DFT results

MACE-MPA-0+D3(BJ) (machine-learned potential) run on Ca₃ZnTa₄N₄O₈ (P4̄2m) finished: frequency of the highest optical mode at Γ in the computed cell = 946.6 cm^-1
DFT-PBEsol run on ZrGe2N4 (I-42d) finished: frequency of the highest optical mode at Γ in the computed cell = 791.4 cm^-1, directionally averaged hole effective mass (harmonic mean) = 0.766 m0
PET-OMAD-S+D3(BJ) (machine-learned potential) run on AgAuSnS₂Te (Cc) finished: frequency of the highest optical mode at Γ in the computed cell = 406.8 cm^-1
PET-MAD-S 1.6 (machine-learned potential) run on Ag4C4N4Te3S (Pm) finished: frequency of the highest optical mode at Γ in the computed cell = 2156 cm^-1, alloy formation enthalpy from the Pnnm parent compounds AgCNS and AgCNTe = 5.678 meV per atom
MACE-MPA-0 (machine-learned potential) run on Y₃Al₃In₂N₈ (P2/m) finished: frequency of the highest optical mode at Γ in the computed cell = 667.4 cm^-1
SevenNet-0 (machine-learned potential) run on Mo₄Pd₇Pt (C2) finished: frequency of the highest optical mode at Γ in the computed cell = 201.5 cm^-1, alloy formation enthalpy from the Immm parent compounds MoPt₂ and MoPd₂ = -18.06 meV per atom
MACE-MPA-0 (machine-learned potential) run on Ba₃SiO (I4/mcm) finished: frequency of the highest optical mode at Γ in the computed cell = 269.7 cm^-1
MACE-MPA-0 (machine-learned potential) run on CoAg3Ti4 (C222) finished: frequency of the highest optical mode at Γ in the computed cell = 240.5 cm^-1
PET-MAD-S 1.6+D3(BJ) (machine-learned potential) run on Sn₄CdHg₃Se₈ (R3m) finished: frequency of the highest optical mode at Γ in the computed cell = 218.1 cm^-1, alloy formation enthalpy from the R3m parent compounds SnHgSe₂ and SnCdSe₂ = -0.816 meV per atom
PET-MAD-S 1.6+D3(BJ) (machine-learned potential) run on K₃RbGe₂I₈ (Amm2) finished: frequency of the highest optical mode at Γ in the computed cell = 155.0 cm^-1
SevenNet-0 (machine-learned potential) run on BaTl₂MoWO₈ (R3m) finished: frequency of the highest optical mode at Γ in the computed cell = 877.9 cm^-1
SevenNet-0 (machine-learned potential) run on PdPtF₈ (Imm2) finished: frequency of the highest optical mode at Γ in the computed cell = 641.0 cm^-1